Simulation summary

compound; symmetry; system; functional; remark; result
(110) CoAsO₄ surface; Imma; d_slab = 10.0 Å; DFT-HSE06; -; surface energy σ 1.02 J m-2
Sb₂S₂Se; R3m; As on the Se site, on 1 of 7 sublattice sites; optB88-vdW; doubtful: it includes the strain energy of another functional's geometry; substitution energy 1.21 eV
HfZr2TiN2; Amm2; -; DFT-PBEsol; -; average volume per atom 14.6 Å³/atom
In₃PSb₂; P3̄m1; -; HISS; -; density of states within about 0.4 eV of the Fermi energy 0.396 states/eV per atom